{"compound": "yttrium sulfide", "space_group": "Pnma, orthorhombic", "system": "at a temperature of 300 K", "method": "r2SCAN", "median mean free path of heat carriers [nm]": 21, "median vg (heat carriers) [km s⁻¹]": 2.8, "median τph (heat carriers) [ps]": 6.6}
{"compound": "Gd4Al4O11", "space_group": "Pm, monoclinic", "method": "r2SCAN", "root-mean-square displacement of Gd along one axis at 298 K [Å]": 0.065, "root-mean-square displacement of Al along one axis at 298 K [Å]": 0.058, "root-mean-square displacement of O along one axis at 298 K [Å]": 0.070}